DFT results

Ir2NiSi6 (I4/mmm), (100) surface, 3.9 Å film by vdW-DF-cx (remark: doubtful: it includes the strain energy of another functional's geometry) -> surface energy 1.81 J/m²
In2Ga2AlAs5 (Cm) by DFT-LDA -> shortest distance between two atoms 2.428 Å